Calculations on a pair made of a fluorine-on-oxygen substitution and a nitrogen-on-oxygen substitution in anatase titanium(IV) oxide (space group I4$_{1}$/amd, tetragonal) (charge +1, spin 1/2, about Cs symmetry, nucleus: Ti with 4 O at 1.81 to 1.98 Å, 1 N at 2.05 Å and 1 F at 2.12 Å, 2.05 Å from the atom with the most spin) with HSE06 (remark: this charge is never the stable one) yield a principal ⁴⁷Ti hyperfine value (smallest in size) of 4.08 MHz, a principal ⁴⁷Ti hyperfine value (middle in size) of 4.99 MHz, a principal ⁴⁷Ti hyperfine value (largest in size) of 5.90 MHz and a core-polarization part of the isotropic ⁴⁷Ti hyperfine coupling of -0.17 MHz.

Calculations on a pair made of a titanium-on-hafnium substitution and a zirconium-on-hafnium substitution in HfO$_{2}$ (hafnium(IV) oxide) (space group Pca2$_{1}$, orthorhombic) (charge -2, spin 1, about C1 symmetry, nucleus: Ti with 7 O at 2.15 to 2.40 Å, part of the defect and with the most spin) with HSE06 (remark: transition-metal guests' couplings missed their lab check; much of the isotropic part may be the PAW potential's error; the electron may be partly the host's own; the orbital term is left out, and may be large) yield a principal ⁴⁷Ti hyperfine value (smallest in size) of 38.2 MHz, a principal ⁴⁷Ti hyperfine value (middle in size) of 42.3 MHz, a principal ⁴⁷Ti hyperfine value (largest in size) of 45.2 MHz and a core-polarization part of the isotropic ⁴⁷Ti hyperfine coupling of 51.1 MHz.

Calculations on a pair made of a carbon-on-silicon substitution and a titanium-on-silicon substitution in beta-trisilicon tetranitride (space group P6$_{3}$/m, hexagonal) (charge +1, spin 1/2, about C1 symmetry, nucleus: Ti with 4 N at 1.85 to 1.97 Å, part of the defect, 3.33 Å from the atom with the most spin) with HSE06 (remark: transition-metal guests' couplings missed their lab check) yield a principal ⁴⁷Ti hyperfine value (smallest in size) of 0.49 MHz, a principal ⁴⁷Ti hyperfine value (middle in size) of 0.65 MHz, a principal ⁴⁷Ti hyperfine value (largest in size) of 0.83 MHz and a core-polarization part of the isotropic ⁴⁷Ti hyperfine coupling of -0.12 MHz.

Calculations on a pair made of a titanium-on-zirconium substitution and an interstitial fluorine atom in monoclinic zirconium(IV) oxide (charge -2, spin 1/2, about C1 symmetry, nucleus: Ti with 7 O at 1.97 to 2.44 Å, part of the defect and with the most spin) with HSE06 (remark: transition-metal guests' couplings missed their lab check; much of the isotropic part may be the PAW potential's error; the orbital term is left out, and may be large) yield a principal ⁴⁷Ti hyperfine value (smallest in size) of 15.6 MHz, a principal ⁴⁷Ti hyperfine value (middle in size) of 36.1 MHz, a principal ⁴⁷Ti hyperfine value (largest in size) of 73.9 MHz and a core-polarization part of the isotropic ⁴⁷Ti hyperfine coupling of 60.6 MHz.